compound & space group & functional & hole effective mass (harmonic mean over directions) [m0] \\
\hline
Cs2PdH2 & I4/mmm, No. 139 & LDA & 0.911 \\